Simulation summary

Q: What does GGA-PBEsol give for Au₃PS₃ (space group R3c, No. 161)?
A: The density ρ is 8.372 g/cm³, the mean distance to the closest neighbouring atom is 2.235 angstrom, the cell parameter a is 10.49 angstrom, the cell length c is 8.974 angstrom and the average distance between P and its 3 nearest neighbours is 2.187 angstrom.

Q: What does GGA-PBEsol give for ordered Ta₁.₅Nb₀.₅Se₈I (space group F222, No. 22)?
A: The density ρ is 6.297 g/cm³, the mean distance to the closest neighbouring atom is 2.523 angstrom, the cell parameter a is 12.76 angstrom, the cell length b is 13.31 angstrom, the cell length c is 13.37 angstrom and the average distance between Ta and its 8 nearest neighbours is 2.646 angstrom.

Task: estimate the GGA-PBEsol result for ordered Sn₀.₂₅Ge₀.₂₅Si₀.₅O₂ (space group C2, No. 5).
Answer: density ρ 3.417 g/cm³, mean distance to the closest neighbouring atom 1.677 angstrom, cell parameter a 7.105 angstrom, cell length b 7.094 angstrom, cell length c 7.241 angstrom and conventional unit cell angle β 90.09 °

Q: What does r²SCAN give for AgCdAsS₃ (space group Cc, No. 9)?
A: The density ρ is 4.801 g/cm³, the mean distance to the closest neighbouring atom is 2.354 angstrom, the cell parameter a is 6.688 angstrom, the cell length b is 11.37 angstrom, the cell length c is 7.774 angstrom and the conventional unit cell angle β is 113.6 °.

Q: What does GGA-PBEsol give for ordered In₀.₅Al₀.₅Sb (space group I4̄2d, No. 122)?
A: The density ρ is 5.030 g/cm³, the mean distance to the closest neighbouring atom is 2.709 angstrom, the cell parameter a is 6.339 angstrom, the cell length c is 12.66 angstrom and the average distance between Al and its 4 nearest neighbours is 2.673 angstrom.

Task: estimate the r²SCAN result for ordered Zn₀.₃₇₅Cd₀.₆₂₅S₀.₅Se₀.₂₅Te₀.₂₅ (space group Cm, No. 8).
Answer: density ρ 5.155 g/cm³, mean distance to the closest neighbouring atom 2.468 angstrom, cell parameter a 13.74 angstrom, cell length b 8.343 angstrom, cell length c 9.975 angstrom and conventional unit cell angle β 132.9 °

Q: What does GGA-PBE give for LaScSb₂O₆ (space group R3m, No. 160)?
A: The density ρ is 4.718 g/cm³, the mean distance to the closest neighbouring atom is 2.048 angstrom, the cell parameter a is 6.216 angstrom, the cell length c is 16.51 angstrom and the average distance between Sb and its 6 nearest neighbours is 2.678 angstrom.

Task: estimate the PBE+D3(BJ) result for ZrTe₂O₈ (space group P3̄m1, No. 164).
Answer: density ρ 4.156 g/cm³, mean distance to the closest neighbouring atom 1.846 angstrom, cell parameter a 5.805 angstrom, cell length c 6.495 angstrom and average distance between Te and its 4 nearest neighbours 1.829 angstrom

Task: estimate the r²SCAN result for TaNbW₂S₅O₃ (space group Cm, No. 8).
Answer: density ρ 7.269 g/cm³, mean distance to the closest neighbouring atom 2.154 angstrom, cell parameter a 7.212 angstrom, cell length b 8.450 angstrom, cell length c 6.372 angstrom and conventional unit cell angle β 90.91 °

Task: estimate the GGA-PBEsol result for Al₆SbAs₄P (space group Cm, No. 8).
Answer: density ρ 3.640 g/cm³, mean distance to the closest neighbouring atom 2.438 angstrom, cell parameter a 6.984 angstrom, cell length b 12.10 angstrom, cell length c 6.635 angstrom and conventional unit cell angle β 90.00 °

Q: What does GGA-PBEsol give for ordered AlAs₀.₂₅P₀.₇₅ (space group P4̄3m, No. 215)?
A: The density ρ is 2.719 g/cm³, the mean distance to the closest neighbouring atom is 2.385 angstrom, the cell parameter a is 5.522 angstrom, the average distance between As and its 4 nearest neighbours is 2.433 angstrom and the average distance between P and its 4 nearest neighbours is 2.378 angstrom.

Q: What does r²SCAN give for YBi₃Cl₁₂ (yttrium bismuth chloride) (space group Im3̄m, No. 229)?
A: The density ρ is 3.069 g/cm³, the mean distance to the closest neighbouring atom is 2.666 angstrom, the cell parameter a is 10.73 angstrom, the average distance between Bi and its 6 nearest neighbours is 2.695 angstrom and the average distance between Y and its 6 nearest neighbours is 2.645 angstrom.

Q: What does r²SCAN give for LiCaMg₃B₃N₆ (space group R3̄m, No. 166)?
A: The density ρ is 2.641 g/cm³, the mean distance to the closest neighbouring atom is 1.679 angstrom, the cell parameter a is 8.910 angstrom, the cell length c is 6.486 angstrom, the average distance between Ca and its 6 nearest neighbours is 2.732 angstrom and the average distance between Mg and its 6 nearest neighbours is 2.306 angstrom.

Task: estimate the GGA-PBE result for In₂GaAl₃P₅N (space group P31m, No. 157).
Answer: density ρ 3.740 g/cm³, mean distance to the closest neighbouring atom 2.246 angstrom, cell parameter a 6.683 angstrom, cell length c 6.303 angstrom, average distance between N and its 4 nearest neighbours 2.009 angstrom and average distance between P and its 4 nearest neighbours 2.454 angstrom

Task: estimate the GGA-PBE result for SiGeN₂O (space group P2₁, No. 4).
Answer: density ρ 3.642 g/cm³, mean distance to the closest neighbouring atom 1.708 angstrom, cell parameter a 5.411 angstrom, cell length b 5.029 angstrom, cell length c 5.428 angstrom and conventional unit cell angle β 116.7 °

Q: What does GGA-PBEsol give for ordered Al₀.₂₅Ga₀.₇₅P₀.₅As₀.₅ (space group Cm, No. 8)?
A: The density ρ is 4.338 g/cm³, the mean distance to the closest neighbouring atom is 2.382 angstrom and the average distance between Al and its 4 nearest neighbours is 2.406 angstrom.

Q: What does PBE+D3(BJ) give for TiW2MoSe4Te3S (space group Pm)?
A: The density ρ is 8.034 g/cm³, the mean distance to the closest neighbouring atom is 2.546 angstrom, the cell parameter a is 5.861 angstrom, the cell length b is 3.325 angstrom, the cell length c is 13.17 angstrom and the conventional unit cell angle β is 90.13 °.

Task: estimate the r²SCAN result for KLaZrTiO₆ (space group I4̄, No. 82).
Answer: density ρ 5.325 g/cm³, mean distance to the closest neighbouring atom 2.109 angstrom, cell parameter a 5.622 angstrom, cell length c 8.151 angstrom, average distance between Zr and its 6 nearest neighbours 2.092 angstrom and average distance between Ti and its 6 nearest neighbours 1.974 angstrom

Task: estimate the GGA-PBE result for NaIn intermetallic (space group Pm3̄m, No. 221).
Answer: density ρ 4.189 g/cm³, mean distance to the closest neighbouring atom 3.286 angstrom, average distance between Na and its 8 nearest neighbours 3.286 angstrom and average distance between In and its 8 nearest neighbours 3.286 angstrom
When NaIn (B32, Fd-3m) is measured, the density is 4.7 g/cm³.

Q: What does GGA-PBEsol give for Na6O2BrCl (space group Fm-3m)?
A: The density ρ is 2.571 g/cm³, the mean distance to the closest neighbouring atom is 2.445 angstrom, the cell parameter a is 9.032 angstrom, the average distance between Cl and its 12 nearest neighbours is 3.193 angstrom and the average distance between Br and its 12 nearest neighbours is 3.193 angstrom.

Q: What does GGA-PBE give for Y2In2Ga3AlN8 (space group Pm)?
A: The density ρ is 5.491 g/cm³, the mean distance to the closest neighbouring atom is 2.022 angstrom, the cell parameter a is 5.970 angstrom, the cell length b is 3.439 angstrom, the cell length c is 11.13 angstrom and the conventional unit cell angle β is 90.19 °.

Q: What does r2SCAN+rVV10 give for Al₅BN₆ (space group P6̄2m, No. 189)?
A: The density ρ is 2.708 g/cm³, the mean distance to the closest neighbouring atom is 1.685 angstrom, the cell parameter a is 5.238 angstrom, the cell length c is 5.929 angstrom, the average distance between B and its 3 nearest neighbours is 1.517 angstrom and the average distance between Al and its 3 nearest neighbours is 1.796 angstrom.

Task: estimate the GGA-PBE result for ordered Cd₀.₇₅Hg₀.₂₅Te (space group P4̄3m, No. 215).
Answer: density ρ 5.977 g/cm³, mean distance to the closest neighbouring atom 2.868 angstrom, cell parameter a 6.628 angstrom, average distance between Cd and its 4 nearest neighbours 2.867 angstrom and average distance between Hg and its 4 nearest neighbours 2.880 angstrom

Q: What does r²SCAN give for KTlTiF₆ (potassium thallium titanium fluoride) (space group P3m1, No. 156)?
A: The density ρ is 4.862 g/cm³, the mean distance to the closest neighbouring atom is 2.096 angstrom, the cell parameter a is 5.830 angstrom, the cell length c is 4.702 angstrom, the average distance between K and its 12 nearest neighbours is 2.953 angstrom and the average distance between Tl and its 12 nearest neighbours is 2.959 angstrom.

Q: What does r2SCAN+D3(BJ) give for HfSn₂S₂Se₄ (space group Cm, No. 8)?
A: The density ρ is 5.850 g/cm³, the mean distance to the closest neighbouring atom is 2.619 angstrom, the cell parameter a is 14.01 angstrom, the cell length b is 3.747 angstrom, the cell length c is 8.930 angstrom and the conventional unit cell angle β is 105.5 °.

Q: What does r²SCAN give for MgZn₅S₂Se₃Te (space group Pm, No. 6)?
A: The density ρ is 4.671 g/cm³, the mean distance to the closest neighbouring atom is 2.413 angstrom, the cell parameter a is 6.950 angstrom, the cell length b is 4.033 angstrom, the cell length c is 9.891 angstrom and the conventional unit cell angle β is 90.00 °.

Q: What does GGA-PBE give for Ta3NbAs3P (space group C2)?
A: The density ρ is 10.75 g/cm³, the mean distance to the closest neighbouring atom is 2.585 angstrom, the cell parameter a is 4.862 angstrom, the cell length b is 11.66 angstrom, the cell length c is 4.857 angstrom and the conventional unit cell angle β is 90.13 °.

Task: estimate the GGA-PBE result for Co₃NiO₆ (cobalt nickel oxide) (space group R3, No. 146).
Answer: density ρ 6.246 g/cm³, mean distance to the closest neighbouring atom 1.900 angstrom, cell parameter a 4.829 angstrom, cell length c 13.09 angstrom, average distance between Ni and its 6 nearest neighbours 1.967 angstrom and average distance between Co and its 6 nearest neighbours 1.918 angstrom

Task: estimate the GGA-PBEsol result for Mo₂AlN₃ (molybdenum aluminum nitride) (space group R32, No. 155).
Answer: density ρ 7.643 g/cm³, mean distance to the closest neighbouring atom 2.083 angstrom, cell parameter a 4.907 angstrom, cell length c 16.31 angstrom and average distance between Al and its 6 nearest neighbours 2.071 angstrom

Q: What does GGA-PBE give for SrHfO₃ (strontium hafnium oxide) (space group Imma, No. 74)?
A: The density ρ is 7.504 g/cm³, the mean distance to the closest neighbouring atom is 2.177 angstrom, the cell parameter a is 5.824 angstrom, the cell length b is 8.183 angstrom, the cell length c is 5.834 angstrom and the average distance between Hf and its 6 nearest neighbours is 2.088 angstrom.
As measured, SrHfO3 (perovskite) has a density of 7.74 g/cm³ (from unit-cell volume).

Task: estimate the r²SCAN result for ordered Pb₅Zn₀.₅Cd₀.₅Te₆ (space group C2/m, No. 12).
Answer: density ρ 7.812 g/cm³, mean distance to the closest neighbouring atom 3.108 angstrom, cell parameter a 15.13 angstrom, cell length b 13.63 angstrom, cell length c 7.903 angstrom and conventional unit cell angle β 99.53 °

Task: estimate the rev-vdW-DF2 result for ordered Mo₀.₅W₀.₅Se₀.₅Te₁.₅ (space group Pmm2, No. 25).
Answer: density ρ 8.465 g/cm³, mean distance to the closest neighbouring atom 2.669 angstrom, cell parameter a 3.475 angstrom, cell length b 13.90 angstrom, cell length c 6.022 angstrom and average distance between Mo and its 6 nearest neighbours 2.696 angstrom